{"compound": "magnesium mercury zinc selenide Mg₂HgZnSe₄", "space_group": "Cm, No. 8", "method": "GW (G0W0 from r²SCAN)", "theoretical bandgap [eV]": 1.54}
{"compound": "Cu₂SiSeTe₂", "space_group": "Cmc2₁, No. 36", "method": "HSE06 hybrid DFT", "strong-absorption edge at α = 10 × 10⁴ cm⁻¹ [eV]": 1.632, "reflectance R at λ = 589 nm [%]": 31.75, "RI at 589 nm": 3.315, "k (589 nm)": 0.900, "RI at 193 nm": 2.238, "k (193 nm)": 1.819}